| compound | space group | case | functional | N(E) within ~0.4 eV of EF [states/eV per atom] |
|---|---|---|---|---|
| gamma-TiAl | P4/mmm, no. 123 | Zr at the Ti position, 1 in 16 | SOGGA | 0.890 |